Q: What does binary-encounter-Bethe (BEB) theory on G0W0 levels//ωB97X-D3(BJ) give for gaseous Sb(OEt)3 (name: triethoxoantimony) (remark: this method missed its lab check)?
A: The maximum of the total ionization cross section σ_ion(E) for electron collisions is 27.3 Å².

Task: estimate the binary-encounter-Bethe (BEB) theory on G0W0 levels//ωB97X-D3(BJ) result for gaseous SiH2Et (name: ethyldihydridosilicon) (remark: this method missed its lab check).
Answer: maximum of the total ionization cross section σ_ion(E) for electron collisions 10.6 Å²

Q: What does binary-encounter-Bethe (BEB) theory on Hartree-Fock orbitals with an ωB97M-V threshold give for gaseous PbBr3 (name: lead tribromide) (remark: this method missed its lab check; too low, as an outer core shell is left out)?
A: The maximum of the total ionization cross section σ_ion(E) for electron collisions is 15.4 Å².

Task: estimate the binary-encounter-Bethe (BEB) theory on Hartree-Fock orbitals with an ωB97M-V threshold result for gaseous Si(NH2)(OMe)3 (name: aminotrimethoxysilane) (remark: this method missed its lab check).
Answer: maximum of the total ionization cross section σ_ion(E) for electron collisions 17.4 Å²

Q: What does binary-encounter-Bethe (BEB) theory on Hartree-Fock orbitals with an ωB97M-V threshold give for gaseous GaMe(NHMe) (name: methyl(methylamido)gallium) (remark: this method missed its lab check)?
A: The maximum of the total ionization cross section σ_ion(E) for electron collisions is 11.4 Å².

Task: estimate the binary-encounter-Bethe (BEB) theory on G0W0 levels//ωB97X-D3(BJ) result for gaseous YCl2(NEt2) (name: dichloro(diethylamido)yttrium) (remark: not checked against measurements).
Answer: maximum of the total ionization cross section σ_ion(E) for electron collisions 25.5 Å² and electron energy at the peak of the ionisation cross section 70 eV

Q: What does binary-encounter-Bethe (BEB) theory on Hartree-Fock orbitals with an ωB97M-V threshold give for gaseous BMe2(AsH3) (name: (arsine)dimethylboron) (remark: this method missed its lab check)?
A: The maximum of the total ionization cross section σ_ion(E) for electron collisions is 13.8 Å².

Q: What does binary-encounter-Bethe (BEB) theory on Hartree-Fock orbitals with an ωB97M-V threshold give for gaseous In(allyl)Me (name: (allyl)(methyl)indium) (remark: this method missed its lab check)?
A: The maximum of the total ionization cross section σ_ion(E) for electron collisions is 15.1 Å².